BiPdSe (P213): theory against experiment

### Density
| source | value | notes |
|---|---|---|
| experiment | 9.86 g/cm³ | padmaite, calculated from X-ray cell |
| GGA-PBEsol | 9.876 g/cm³ | calculated |
| r²SCAN | 9.55 g/cm³ | calculated |
| r2SCAN+rVV10 | 9.67 g/cm³ | calculated |
| GGA-PBE | 9.38 g/cm³ | calculated |

### Superconducting temperature
| source | value | notes |
|---|---|---|
| experiment | 1 K | - |
| PBEsol with spin–orbit coupling | 0.21 K | calculated |
| PBEsol with spin–orbit coupling, by Allen and Dynes formula | 0.25 K | calculated |
| anisotropic Eliashberg theory in r2SCAN | 0.2 K | calculated |
| r2SCAN, by McMillan's formula | 0.25 K | calculated |
| isotropic Eliashberg theory in r2SCAN | 0.2 K | calculated |
| anisotropic Eliashberg theory in PBEsol | 0.2 K | calculated |
| isotropic Eliashberg theory in PBEsol | 0.2 K | calculated |
| r²SCAN | 0.21 K | calculated |
| r2SCAN, by Allen and Dynes formula | 0.25 K | calculated |
| PBEsol with spin–orbit coupling, by McMillan's formula | 0.25 K | calculated |